When MgCd2SnO4 (magnesium cadmium tin oxide) (No. 156) (using the MgCd2ZnO4 cell parameters) is calculated with PBEsol, the electronic DOS in a window of about ±0.2 eV centered on the Fermi energy is 0.140 states/eV per atom.
We ran PBEsol on VS (vanadium sulfide) (No. 187) and found that its electronic DOS in a window of about ±0.2 eV centered on the Fermi energy is 0.734 states/eV per atom and its average electron speed at the Fermi level is 3.567 10⁵ m/s.
We ran BLYP on a sheet of TiOCl and found that its electronic DOS in a window of about ±0.2 eV centered on the Fermi energy is 0.644 states/eV per atom.
We ran PW91 on InAl3C3 (indium aluminum carbide) (No. 187) (using the InGa3C3 cell parameters) and found that its electronic DOS in a window of about ±0.2 eV centered on the Fermi energy is 0.305 states/eV per atom.